When CsPdS₂Tl in Cm, no. 8 is calculated with HSEsol, the theoretical band gap is 1.22 eV. When CdAu5Al in P4/mmm is calculated with PET-OMat-S (machine-learned potential), the bulk modulus is 107 GPa.